Computed values

formula & case & functional & remark & ¹⁷O quadrupolar coupling constant C_Q [MHz] \\
\hline
amorphous InGaZnO4 of low density (5.53 g/cm³) & O atom (bonded to 2 In, 1 Ga and 1 Zn at 1.93 to 2.34 Å), defect-free, quenched sample 7 & LAK on r²SCAN geometries & such values missed their lab check; a learned potential made the glass & 1.22 \\